Computed values

A Si atom (bonded to 2 O at 1.64 to 1.77 Å and 2 C at 1.86 to 1.88 Å; 3.2 Å from the defect's centre; 0.7 Å into the 4H-SiC from the interface) at a Si vacancy (charge +2; 0.7 Å into the 4H-SiC from the interface) in a stack of SiO2 on 4H-SiC(11-20) was studied in r²SCAN ΔSCF on HSE06 geometries (remark: atoms' shifts narrowly missed their lab check; one small model of the interface; includes a wider rearrangement of the stack; atoms move off their sites; the frozen core made Si's shifts 12% too large in test molecules), where its Si 2p binding energy shift with respect to the average in the interior of defect-free 4H-SiC equals 2.67 eV.
Within r²SCAN ΔSCF, Bi_Hf in HfSiO4 [I4_1/amd] (charge -1, atom: Si with 4 O at 1.61 to 1.63 Å, 3.0 Å from the defect) (remark: such values missed their lab check; the frozen core may make Si's shifts 10 to 20% too large) is found to have a Si 2p core-level binding energy shift from the defect-free crystal of -0.49 eV, an initial-state contribution to the Si 2p core-level shift relative to the perfect crystal of -0.47 eV and a core-hole screening component of the silicon 2p XPS chemical shift vs. the defect-free crystal of -0.02 eV.
Within r²SCAN ΔSCF on HSE06 geometries, a Si atom (bonded to 4 Si at 2.36 to 2.39 Å; 2.7 Å from the defect's centre; 4.8 Å into the Si from the interface) at interstitial H (charge -1; 7.4 Å into the Si from the interface) in a stack of Si4O5N2 on (001)-oriented Si (remark: atoms' shifts narrowly missed their lab check; one small model of the interface; the frozen core made Si's shifts 12% too large in test molecules) is found to have a Si 2p BE shift vs. the same atom without the defect of -0.62 eV.
Within HSE06 ΔSCF, a Si atom (bonded to 3 O at 1.63 to 1.64 Å and 1 N at 1.70 Å; bonded to the added N; 5.7 Å into the amorphous SiO2 from the other interface) at an O vacancy with added NH (charge 0; 6.3 Å into the amorphous SiO2 from the interface) in a stack of simulation model 2 of a non-crystalline SiO2 layer over non-crystalline InGaZnO4 (remark: atoms' shifts narrowly missed their lab check; one small model of the interface; the frozen core made Si's shifts 12% too large in test molecules) is found to have a Si 2p XPS peak shift toward higher binding energy from the average position inside the amorphous SiO2 before the defect is introduced of -0.15 eV.
Within HSE06 ΔSCF, a Si atom (bonded to 3 O at 1.65 to 1.67 Å and 1 Si at 2.44 Å; 1.3 Å from the defect's centre; 5.7 Å into the amorphous SiO2 from the interface) at an O vacancy (charge 0; 5.5 Å into the amorphous SiO2 from the interface) in a stack of SiO2 on GaN(1-100) (remark: atoms' shifts narrowly missed their lab check; one small model of the interface; the frozen core made Si's shifts 12% too large in test molecules) is found to have a Si 2p XPS peak shift toward higher binding energy from the average position inside the amorphous SiO2 before the defect is introduced of -0.12 eV.
A Si atom (bonded to 4 Si at 2.35 to 2.37 Å; 2.4 Å from the defect's centre; 2.0 Å into the Si0.75Ge0.25 from the interface) at a Si vacancy (charge -1; spin moment 1 μB; 3.4 Å into the Si0.75Ge0.25 from the interface) in a stack of SiO2 on strained Si0.75Ge0.25(001) lattice-matched in plane to Si was studied in r²SCAN ΔSCF on HSE06 geometries (remark: atoms' shifts narrowly missed their lab check; one small model of the interface; the alloy is an ordered stand-in; the mean of any spin-split line; atoms move off their sites; a bond of the stack has broken; the defect has rebonded away from its first site; the frozen core made Si's shifts 12% too large in test molecules), where its Si 2p BE shift vs. the same atom without the defect equals -0.49 eV.
Within r²SCAN ΔSCF on HSE06 geometries, a Si atom (bonded to 3 Si at 2.37 to 2.48 Å; 2.1 Å from the defect's centre; 8.6 Å into the Si from the interface) at a Si vacancy (charge +1; spin moment 1 μB; 7.6 Å into the Si from the interface) in a stack of SiO2 on silicon(001) strained 1.5% in biaxial tension (remark: atoms' shifts narrowly missed their lab check; one small model of the interface; the mean of any spin-split line; the frozen core made Si's shifts 12% too large in test molecules) is found to have a Si 2p BE shift vs. the same atom without the defect of 0.45 eV.
A Si atom (bonded to 2 O at 1.66 to 1.76 Å, 1 N at 1.93 Å and 1 Ti at 2.56 Å; 2.9 Å from the defect's centre; 2.0 Å into the amorphous SiO2 from the electrode's outer plane) at H on O's site (2.0 Å into the amorphous SiO2 from the electrode's outer plane) in a stack of amorphous SiO2 between TiN(001) electrodes with 1.7 more O per nm² was studied in PBEsol ΔSCF on r²SCAN geometries (remark: atoms' shifts narrowly missed their lab check; one small model of the interface; the shift's zero is unsure by a few tenths of an eV; the frozen core made Si's shifts 12% too large in test molecules), where its Si 2p XPS chemical shift from the mean binding energy 3–5.5 Å from the metal electrode in defect-free amorphous SiO2 equals -1.89 eV, its initial-state term of ΔEB(Si 2p) relative to the mean EB at 3–5.5 Å from the metal in defect-free amorphous SiO2 equals -0.49 eV and its core-hole screening contribution to the Si 2p binding energy shift, referenced to the average over sites 3–5.5 Å from the metal in defect-free a-SiO2 equals -1.40 eV.
A Si atom (bonded to 1 O at 1.65 Å and 3 Si at 2.37 to 2.49 Å; 1.3 Å from the defect's centre; 0.4 Å into the Si from the Si/SiO2 interface at the channel's upper face) at an O vacancy (charge 0; 0.1 Å into the amorphous SiO2 from the Si/SiO2 interface at the channel's upper face) in a stack of Hf0.5Zr0.5O2/SiO2 on a (001)-oriented silicon substrate was studied in HSE06 ΔSCF (remark: atoms' shifts narrowly missed their lab check; one small model of the interface; the frozen core made Si's shifts 12% too large in test molecules), where its Si 2p CLS vs. the average BE inside defect-free Si equals 1.19 eV.
Within r²SCAN ΔSCF, Ir_i in 4H-SiC (4H polytype, charge +3, atom: Si with 4 C at 1.75 to 2.04 Å and 1 Ir at 2.20 Å, 2.2 Å from the defect) (remark: such values missed their lab check; the frozen core may make Si's shifts 10 to 20% too large) is found to have a Si 2p core-level shift relative to the same site in the perfect crystal of 2.07 eV, a Si 2p core-level binding energy shift relative to the average over Si sites in the perfect crystal of 2.09 eV, a Si 2p BE shift due to initial-state effects, relative to the same lattice site in the pristine bulk of 2.28 eV and a screening contribution to the Si 2p binding-energy shift with respect to the corresponding site in the pristine crystal of -0.21 eV.
Si on Hf's site next to Si on Hf's site in monoclinic HfO2 [P21/c] (charge -2, atom: Si with 4 O at 1.66 to 1.72 Å, part of the defect) was studied in HSE06 ΔSCF on r²SCAN geometries (remark: such values missed their lab check; the frozen core may make Si's shifts 10 to 20% too large), where its Si 2p core-level binding energy shift relative to substitutional Si on the Hf site in charge state 0 equals -0.66 eV.
A Si atom (bonded to 3 O at 1.66 to 1.70 Å and 1 Zr at 2.88 Å; 1.4 Å from the defect's centre; 0.9 Å into the amorphous SiO2 from the interface) at an O vacancy (charge 0; 0.3 Å into the amorphous ZrO2 from the interface) in a stack of a-ZrO2-coated a-SiO2 was studied in HSE06 ΔSCF (remark: atoms' shifts narrowly missed their lab check; one small model of the interface; the frozen core made Si's shifts 12% too large in test molecules), where its Si 2p XPS peak shift toward higher binding energy from the average position inside the amorphous SiO2 before the defect is introduced equals -1.79 eV.
Within PBEsol ΔSCF on HSE06 geometries, a Si atom (bonded to 3 N at 1.72 to 1.79 Å and 1 Si at 2.29 Å; bonded to the added Si; 6.2 Å into the amorphous Si3N4 from the interface) at interstitial Si (charge -2; 5.8 Å into the amorphous Si3N4 from the interface) in a stack of SiO2/Si3N4 (remark: atoms' shifts narrowly missed their lab check; one small model of the interface; includes a wider rearrangement of the stack; a bond of the stack has broken; the frozen core made Si's shifts 12% too large in test molecules) is found to have a Si 2p BE shift vs. the same atom without the defect of -1.56 eV, an initial-state component of the Si 2p CLS vs. the same atom in the defect-free cell of -1.36 eV and a contribution of final-state screening to the silicon 2p XPS shift compared with the same atom without the defect of -0.20 eV.
The Si_N-Mg_Si complex in β-Si3N4 [P6_3/m] (charge +1, on the N site with 3 Si at 1.73 Å, atom: Si with 3 N at 1.88 to 2.02 Å, part of the defect) was studied in r²SCAN ΔSCF (remark: such values missed their lab check; the frozen core may make Si's shifts 10 to 20% too large), where its Si 2p core-level binding energy shift from the defect-free crystal equals -0.67 eV, its initial-state contribution to the Si 2p core-level shift relative to the perfect crystal equals -0.45 eV and its core-hole screening component of the silicon 2p XPS chemical shift vs. the defect-free crystal equals -0.22 eV.
Within r²SCAN ΔSCF, the Si_Al-Hf_Al complex in alpha-Al2O3 [R-3c] (charge 0, atom: Si with 3 O at 1.72 Å, part of the defect) (remark: such values missed their lab check; the frozen core may make Si's shifts 10 to 20% too large) is found to have a Si 2p core-level binding energy shift relative to substitutional Si on the Al site in charge state +1 of -3.07 eV, an initial-state Si 2p binding-energy shift with respect to the Si_Al defect with charge +1 of -2.89 eV and a final-state component of the Si 2p CLS (vs. Si_Al with q = +1) of -0.18 eV.
The V_N-Si_B complex in h-BN (at the measured lattice, charge +2, atom: Si with 3 N at 1.69 to 1.97 Å, part of the defect) was studied in r²SCAN ΔSCF (remark: such values missed their lab check; the frozen core may make Si's shifts 10 to 20% too large), where its Si 2p core-level binding energy shift relative to substitutional Si on the B site in charge state +1 equals 1.09 eV, its initial-state Si 2p binding-energy shift with respect to the Si_B defect with charge +1 equals 1.60 eV and its final-state component of the Si 2p CLS (vs. Si_B with q = +1) equals -0.51 eV.